Computed values

Compound  Case  Functional  Remark  Binding energy of the Cu 2p3/2 photoemission line (zero at the Fermi level, calibrated using one measured line) [eV]  XPS chemical shift of Cu 2p3/2 from the substrate component [eV]
bare Cu(110)  surface Cu atom (bonded to H and 7 Cu; level with the adsorbate-free surface's top heavy atom; one of 2 alike) beside the adsorbed product of the step H2O → OH* + H* (H2O dissociates at a bond to H), coverage 0.93 per nm²  RPBE ΔSCF on r²SCAN+rVV10 geometries  the product may have lower forms  932.60  -0.21